Crystal & Symmetry & Case & Method & Static dielectric constant \\
\hline
ZrGeO$_{4}$ & I4$_{1}$/amd & - & DFT (PBEsol) & 15 \\
Rb$_{2}$SeBr$_{4}$ & I4/mmm & (110)-plane biaxial strain: +2%, cell clamped out of plane & DFT (PBEsol) & 7 \\